hafnon (HfSiO4), N–N defect pair (N_O–N_O), charge -1, spin 1/2, about C1 symmetry, nucleus: O with 1 Si at 1.62 Å and 2 Hf at 2.18 to 2.23 Å, 2.85 Å from the atom with the most spin; DD-PBE0 on HSE06 geometries (remark: this charge is never the stable one); a_iso(¹⁷O) -8.06 MHz; ¹⁷O anisotropic HFCC A_aniso (A∥ = A_iso + 2A_aniso) -2.56 MHz; N↑ − N↓ in the atom's Voronoi cell 0.013 electrons
ordered Hf0.5Zr0.5O2 (space group #7), Ti–F defect pair (Ti_Hf–F_O), polar orthorhombic phase, Hf and Zr in alternate (001) planes, charge 0, spin 1/2, on the O site with 2 Hf and 1 Zr at a mean 2.11 Å, about C1 symmetry, nucleus: O with 1 Ti at 2.08 Å, 2 Zr at 2.12 to 2.24 Å and 1 Hf at 2.22 Å, 2.08 Å from the atom with the most spin; DD-PBE0 on HSE06 geometries; a_iso(¹⁷O) 2.47 MHz; ¹⁷O anisotropic HFCC A_aniso (A∥ = A_iso + 2A_aniso) -1.37 MHz; ¹⁷O quadrupole coupling constant -1.22 MHz; N↑ − N↓ in the atom's Voronoi cell 0.004 electrons
monoclinic ZrO2 (space group #14), O–Hf defect pair (O_i–Hf_Zr), charge +1, spin 1/2, about C1 symmetry, nucleus: O with 1 O at 1.37 Å, 2 Zr at 2.19 to 2.30 Å and 1 Hf at 2.36 Å, 1.37 Å from the atom with the most spin; r²SCAN on HSE06 geometries (remark: this charge is never the stable one; in a test radical the isotropic part was over 25% off the all-electron value); a_iso(¹⁷O) -25.6 MHz; ¹⁷O anisotropic HFCC A_aniso (A∥ = A_iso + 2A_aniso) -31.5 MHz
α-Al2O3 (space group #167), Ge–C defect pair (Ge_Al–C_Al), charge -1, spin 1/2, about C3 symmetry, nucleus: O with 3 Al at 1.84 to 1.93 Å and 1 Ge at 1.89 Å, 1.89 Å from the atom with the most spin, mean of 3 alike; HSE06 (remark: this charge is never the stable one); a_iso(¹⁷O) -81.7 MHz; ¹⁷O anisotropic HFCC A_aniso (A∥ = A_iso + 2A_aniso) -17.2 MHz; ¹⁷O quadrupole coupling constant 1.94 MHz; EFG asymmetry parameter η 0.38; N↑ − N↓ in the atom's Voronoi cell 0.100 electrons; s contribution to the site's PAW-sphere spin magnetisation 0.009 electrons
MgO (space group Fm-3m), F on O's site next to Ga on Mg's site, charge +1, spin 1/2, about C4v symmetry, nucleus: O with 6 Mg at 2.07 to 2.14 Å, 3.67 Å from the atom with the most spin, mean of 4 alike; PBEsol on HSE06 geometries (remark: this charge is never the stable one); a_iso(¹⁷O) -6.96 MHz; ¹⁷O anisotropic HFCC A_aniso (A∥ = A_iso + 2A_aniso) -0.46 MHz; ¹⁷O quadrupole coupling constant -0.33 MHz; N↑ − N↓ in the atom's Voronoi cell 0.003 electrons
beta-Ga2O3, Mg–Fe defect pair (Mg_Ga–Fe_Ga), charge 0, spin 2, on the Ga site with 6 O at a mean 2.00 Å and the Ga site with 6 O at a mean 2.00 Å, about C1 symmetry, nucleus: O with 1 Fe at 1.79 Å, 1 Ga at 1.88 Å and 1 Mg at 2.13 Å, 1.79 Å from the atom with the most spin; HSE06; a_iso(¹⁷O) -7.83 MHz; ¹⁷O anisotropic HFCC A_aniso (A∥ = A_iso + 2A_aniso) 6.15 MHz; ¹⁷O quadrupole coupling constant -6.80 MHz; EFG asymmetry parameter η 0.44; N↑ − N↓ in the atom's Voronoi cell 0.053 electrons; s contribution to the site's PAW-sphere spin magnetisation 0.003 electrons
HfO2 (space group Pca21), W on Hf's site, charge 0, spin 1, about C1 symmetry, nucleus: O with 1 W at 2.10 Å and 3 Hf at 2.15 to 2.25 Å, 2.1 Å from the atom with the most spin; HSE06 (remark: the electron may be partly the host's own); a_iso(¹⁷O) 1.10 MHz; ¹⁷O anisotropic HFCC A_aniso (A∥ = A_iso + 2A_aniso) 2.03 MHz; ¹⁷O quadrupole coupling constant 1.65 MHz; EFG asymmetry parameter η 0.85; N↑ − N↓ in the atom's Voronoi cell 0.062 electrons; integrated p spin density inside the atomic PAW sphere 0.014 electrons
rutile GeO2 (space group #136), Ag atom occupying a Ge lattice site, charge -1, spin 1, about D2h symmetry, nucleus: O with 3 Ge at 1.87 to 1.90 Å, 4.46 Å from the atom with the most spin, mean of 8 alike; PBEsol on HSE06 geometries; a_iso(¹⁷O) -1.22 MHz; ¹⁷O anisotropic HFCC A_aniso (A∥ = A_iso + 2A_aniso) -0.97 MHz; ¹⁷O quadrupole coupling constant 7.82 MHz; N↑ − N↓ in the atom's Voronoi cell 0.010 electrons